DFT results

LDA gives hexagonal tin telluride (SnTe) in P6_3/mmc (remark: doubtful: it includes the strain energy of another functional's geometry) an energy relative to the Cmcm phase of 21.37 meV atom⁻¹.

PET-OMat-S (machine-learned potential) predicts that monoclinic Ni3Sn3Si in Cm has a ΔH_f of -0.2 eV/atom.

PBE gives monoclinic ordered W0.25Mo0.75N in P2/m a unit-cell parameter a of 4.946 Å, a unit-cell parameter b of 2.858 Å, a c of 5.715 Å, a crystal density of 10.85 g/cm^3, a mean nearest-neighbour distance of 2.175 Å and a cell angle beta (conventional cell) of 90.03 degrees.

LDA gives cubic AlB3P4 in P-43m (+3% axial strain in the [111] direction) a CBM effective mass of 0.43 m₀.

PBE predicts that trigonal ordered Cd0.5Hg0.5S0.5Se0.5 in P3m1 (+1.5% axial strain in the [11-20] direction) has a ⟨ε_⊥⟩ of -0.538 %.

SevenNet-l3i5+D3(BJ) (machine-learned potential) predicts that hexagonal ordered CuIn0.5Ga0.5O2 in P-6m2 (+1.5% axial strain in the [0001] direction) has a lowest zone-center optical phonon frequency (negative if imaginary) of 29.93 cm⁻¹.

LDA predicts that trigonal Sc2Ge2Se5 in P-3m1 (remark: without LO-TO splitting) has an ω_max(Γ) of 287 cm⁻¹.

HSE06@PBE predicts that kyawthuite (bismuth antimonate) (sheared by +1.2% between the [010] and [001] axes) has a calculated smallest direct gap of 4.418 eV.

PBE gives Hf2ZrSiS8 in Cm a hole effective mass (harmonic mean over directions) of 1.427 m₀.

r2SCAN predicts that trigonal zinc sulfide (ZnS) in P3m1 (biaxially strained by -2.4% in the (0001) plane) has a unit-cell parameter a of 3.718 Å, a c of 25.27 Å, a crystal density of 4.280 g/cm^3, a mean nearest-neighbour distance of 2.304 Å, a minimum first-shell coordination distance d_min of S of 2.304 Å and a longest S bond length in the first coordination shell of 2.323 Å. Experimentally, unstrained ZnS (phase not stated) has a density of 4100 kg/m³ (Ag-activated scintillator).

SevenNet-l3i5 (machine-learned potential) predicts that BaPb2As2O8 in P1 (-2% biaxial strain in the (010) plane) has a volume of 16 Å³ per atom.

PBE gives a 2D form of ordered W0.5Mo0.5Se2 a valence band maximum below the vacuum level of 5.2 eV.

SevenNet-0 (machine-learned potential) gives CuAlCr4S8 in F-43m (+2% uniaxial strain along [111]) a volume of 18 Å³ per atom.

optB88-vdW predicts that ScGaO3 in R3c (remark: doubtful: it includes the strain energy of another functional's geometry) has a ΔH_f of -2.9 eV/atom.

optB88-vdW predicts that InAlO3 in R32 (+0.75% uniaxial strain along [0001]) (remark: doubtful) has a hole effective mass (harmonic mean over directions) of 1.877 m₀.

RPBE gives CuPt-ordered GaP0.5As0.5 (biaxially strained by +2.25% in the (0001) plane) a volume of 24 Å³ per atom.